DFT results

When the chromium aluminum boride CrAlB₄ in P6/mmm is calculated with r2SCAN, the volume is 8.2 Å³ per atom.

When W₃S₇Br₄ in P2₁/m is calculated with HSE06+D3, the volume is 24.4 Å³ per atom.